{"compound": "Mo2Ag2CoAl3", "space_group": "P4mm", "method": "EAM (force field)", "lowest zone-center optical phonon frequency (negative if imaginary) [cm-1]": 94.49}
{"compound": "Ti3FeO6", "space_group": "Cmc2_1", "method": "PET-OMat-S (machine-learned potential)", "lowest zone-center optical phonon frequency (negative if imaginary) [cm-1]": 77.02}
{"compound": "RbKZnTe", "space_group": "F-43m", "method": "optB88-vdW", "lowest zone-center optical phonon frequency (negative if imaginary) [cm-1]": 58.21}
{"compound": "Ba2AgGa2O6", "space_group": "C2/m", "method": "SevenNet-l3i5 (machine-learned potential)", "lowest zone-center optical phonon frequency (negative if imaginary) [cm-1]": 59.04}